First-principles data

crystal & space group & method & result \\
\hline
Pd8AgAs2 & C2/m & r2SCAN & mean Bader charge (Pd) -0.08 e; mean Bader charge (Ag) 0.09 e; mean Bader charge (As) 0.26 e \\
YSc2Pd4In & R-3m & r2SCAN & mean Bader charge (Y) 1.68 e; mean Bader charge (Sc) 1.61 e; mean Bader charge (Pd) -1.29 e; mean Bader charge (In) 0.27 e \\
Mg₃Cu₂ & P3̄m1 & r2SCAN & mean Bader charge (Mg) 1.45 e; mean Bader charge (Cu) -2.17 e \\
AlI₃ & P2₁/c & r2SCAN+rVV10 & mean Bader charge (Al) 2.17 e; mean Bader charge (I) -0.72 e \\
AgAu₂SiTe₄ & I4̄2m & r2SCAN+rVV10 & mean Bader charge (Ag) 0.14 e; mean Bader charge (Au) -0.25 e; mean Bader charge (Si) 0.76 e; mean Bader charge (Te) -0.10 e \\
LaAgAs₂ & Pbcm & r2SCAN & mean Bader charge (La) 1.63 e; mean Bader charge (Ag) 0.01 e; mean Bader charge (As) -0.82 e \\
Pr₂BC & C2/m & r2SCAN+rVV10 & mean Bader charge (Pr) 1.15 e; mean Bader charge (B) 0.02 e; mean Bader charge (C) -2.32 e \\
Sr3MgCoO6 & C2/c & r2SCAN+U & mean Bader charge (Sr) 1.58 e; mean Bader charge (Mg) 1.74 e; mean Bader charge (Co) 1.60 e; mean Bader charge (O) -1.35 e \\
HfBi₂ & I4/mcm & r2SCAN+rVV10 & mean Bader charge (Hf) 1.15 e; mean Bader charge (Bi) -0.57 e \\
AgMgZnF₆ & C2/c & r2SCAN & mean Bader charge (Ag) 1.32 e; mean Bader charge (Mg) 1.79 e; mean Bader charge (Zn) 1.52 e; mean Bader charge (F) -0.77 e \\
Zr₆IrAs₂ & P6̄2m & r2SCAN & mean Bader charge (Zr) 1.08 e; mean Bader charge (Ir) -2.69 e; mean Bader charge (As) -1.89 e \\
YMnC₂ & P6₃/mmc & r2SCAN & mean Bader charge (Y) 1.76 e; mean Bader charge (Mn) 0.84 e; mean Bader charge (C) -1.30 e \\
Ta₄GeB₂As & P6̄m2 & r2SCAN & mean Bader charge (Ta) 1.40 e; mean Bader charge (Ge) -0.93 e; mean Bader charge (B) -1.75 e; mean Bader charge (As) -1.16 e \\
FeSiO3 & C2/c & r2SCAN+U & mean Bader charge (Fe) 1.50 e; mean Bader charge (Si) 3.33 e; mean Bader charge (O) -1.61 e \\
ScNi₂As₂ & P4/nmm & r2SCAN & mean Bader charge (Sc) 1.63 e; mean Bader charge (Ni) -0.23 e; mean Bader charge (As) -0.59 e \\
Sr₂CdSnCl₈ & P2/m & r2SCAN+rVV10 & mean Bader charge (Sr) 1.63 e; mean Bader charge (Cd) 1.26 e; mean Bader charge (Sn) 1.38 e; mean Bader charge (Cl) -0.74 e \\